Computed values

Task: estimate the GGA-PBE result for ScGa4AlN6 (space group P3m1).
Answer: hole effective mass (harmonic mean over directions) 0.671 m₀

Q: What does PW91 give for trigonal ordered ZnSe0.5Te0.5 (space group P3m1)?
A: The hole effective mass (harmonic mean over directions) is 0.218 m₀.

Task: estimate the GGA-PBE result for InGa2Al5N8 (space group P-42m) (-1% biaxial strain in the (001) plane) (remark: doubtful).
Answer: hole effective mass (harmonic mean over directions) 0.561 m₀

Task: estimate the rev-vdW-DF2 result for monoclinic Sn2OF2 (space group C2/m) ((001) biaxial strain, ε = +0.5%) (remark: doubtful: the k-points may have missed a band edge, or a crossing of bands).
Answer: hole effective mass (harmonic mean over directions) 0.940 m₀

Q: What does GGA-PBEsol give for monoclinic SiO2 (space group C2) (-3% [010] uniaxial strain, lateral dimensions fixed) (remark: doubtful)?
A: The hole effective mass (harmonic mean over directions) is 4.621 m₀.

Q: What does PBE+D3 give for tetragonal ordered Cd0.25Zn0.75S0.5Te0.5 (space group P-4m2) ((001) biaxial strain, ε = +1.6%)?
A: The hole effective mass (harmonic mean over directions) is 0.238 m₀, the strain energy is 2.247 meV per atom and the mean in-plane stress (negative in compression) is 0.921 GPa.

Task: estimate the GGA-PBE result for CaSrHf2O6 (space group Amm2) (remark: doubtful).
Answer: hole effective mass (harmonic mean over directions) 1.836 m₀

Q: What does r2SCAN meta-GGA give for monoclinic Rb2Y2S3O (space group Pm) (remark: doubtful)?
A: The hole effective mass (harmonic mean over directions) is 0.724 m₀.

Q: What does revPBE give for orthorhombic Y3BiO4Se2 (space group Amm2) ((010) biaxial strain, ε = +0.5%) (remark: doubtful: the k-points may have missed a band edge, or a crossing of bands)?
A: The hole effective mass (harmonic mean over directions) is 0.730 m₀.

Task: estimate the DFT-LDA result for WMo3S8 (space group Imm2) (+2.4% biaxial strain in the (010) plane).
Answer: hole effective mass (harmonic mean over directions) 0.587 m₀

Task: estimate the PW91 result for rhombohedral BiSb3Pb4O14 (space group R-3m).
Answer: hole effective mass (harmonic mean over directions) 4.000 m₀

Q: What does PBE+SOC give for AlN (space group F-43m) (remark: doubtful)?
A: The hole effective mass (harmonic mean over directions) is 0.662 m₀.